DFT results

compound  theory  remark  relative energy of substitutional F, referenced to the most stable F state there [eV]  energy of the F_Ru–V_Ru pair relative to the most stable F state there [eV]  energy of interstitial F above the most favourable F configuration there [eV]
F grain-boundary diffusion in the (10-12)[1-210] symmetric tilt GB of HCP Ru  r²SCAN  this method missed its lab check  0.00  0.45  0.41